pristine Ru(0001), reaction Ru(tmm)(CO)3 → Ru(tmm)(CO)3* (between the inhibitors; Ru(tmm)(CO)3 = tricarbonyl(trimethylenemethane)ruthenium) at a full inhibitor layer of 1,2,4-triazole (bound by triazole → C2H3N3*; 3.8 per nm²), less one molecule per cell,, 1.57 nm² cell by r²SCAN+rVV10 (remark: not checked against measurements; the inhibitors move aside, over an unknown barrier) -> adsorbed-product state energy with respect to the isolated reactants -2.92 eV
dissociation of adsorbed MoO2I2 into adsorbed MoOI2 and O on Mo(111) by optB88-vdW//rev-vdW-DF2 (remark: this method puts whole depositions too far uphill; a bond is so stretched that an adsorbate may be little more than its pieces) -> surface reaction energy ΔE, each adsorbate in its own cell 0.20 eV